the AuSn₂Sb (11-20) surface (space group #166) (film thickness 4.2 Å) was studied in LDA, where its N(E) within ~0.2 eV of EF equals 0.500 states/eV per atom.
C_{Al} (4-fold site) in brownmillerite-type C2A (site fraction 1/8) was studied in WC (remark: doubtful), where its calculated largest energy gap near the Fermi level equals 2.015 eV.
Au_{Al} (q = 0) (5-fold site) in La₂Pd₄AuAl₃ (space group #115) (pure-element reservoirs, 40-atom supercell) was studied in MS-B86bl (remark: doubtful: it includes the strain energy of another functional's geometry), where its E_f equals 0.33 eV.
Within PBEsol, a (100) film of Au2InSn (about 8 Å thick ({11-20} on the underlying hexagonal axes)) is found to have a lattice parameter a of 5.589 Å, a unit cell dimension b of 7.387 Å, a mean NN distance of 2.778 Å and a thickness between the outermost atoms of 6.651 Å.
V_{Se} (q = 0) in ordered GeSe₀.₂₅Te₀.₇₅ (space group #8) (pure-element reservoirs, 32-atom supercell) was studied in HSE06 (remark: doubtful: it includes the strain energy of another functional's geometry), where its E_f equals 2.28 eV.
The (001) surface of FeTi2O5 (space group Cmcm) (15.0 Å film) was studied in r²SCAN+rVV10, where its highest spin magnetic moment among all atomic sites equals 3.553 μ_B.
A two-dimensional structure of InVCGe (space group #160) (1-layer) was studied in rev-vdW-DF2 (remark: doubtful), where its WF equals 4.06 eV.
The (100) surface of Mg2Sn5 (space group P4/mbm) (10.4 Å film) was studied in HSE06 (remark: doubtful), where its N(E) within ~0.2 eV of EF equals 0.391 states/eV per atom.
Within r²SCAN, Ag_{Si} (q = 0) in La₂AgSi₂ (space group #127) (pure-element reservoirs, 30-atom supercell) is found to have an E_f of 1.24 eV.
Within PBEsol, Nb3W2Mo4 (space group P-3m1) is found to have a Voigt–Reuss–Hill shear modulus of 111.8 GPa, a polycrystalline Young's modulus (Hill) of 293.2 GPa, a C11 of 405.5 GPa, a C12 of 174.4 GPa, a C13 of 202.4 GPa and a C33 of 361.6 GPa.
A neutral Bi vacancy in RhBi4 (space group C2/m) (30-atom cell) was studied in PBEsol, where its N(E) within ~0.4 eV of EF equals 0.532 states/eV per atom.
the NbW₄ (110) surface (space group #12) (film thickness 12.7 Å) was studied in LDA, where its WF equals 4.72 eV.
the Nb₆MoCr (100) surface (space group #139) (film thickness 9.0 Å) was studied in optPBE-vdW, where its N(E) within ~0.2 eV of EF equals 1.119 states/eV per atom.
the FeRhPd (110) surface (space group #129) (film thickness 7.6 Å) was studied in r²SCAN (remark: doubtful: it includes the strain energy of another functional's geometry), where its surface energy per unit area equals 1.98 J/m2.
Within LDA, a two-dimensional structure of TeSe₂ (space group #5) (1-layer) is found to have an EA of 4.01 eV.
the UAg₂Tl₂Se₄ (010) surface (space group #12) (film thickness 4.2 Å) was studied in PBEsol, where its EA equals 4.61 eV.